{"compound": "ATO-type SiO2 at 345 K and 1 bar", "system": "Xe alone", "method": "VASP (PBE-D3)", "isosteric heat q_st [kJ/mol]": 36.2, "barrier to molecular transport through the crystal [RT]": 0.641, "log10 of the Henry coefficient in mmol g⁻¹ bar⁻¹": 1.35}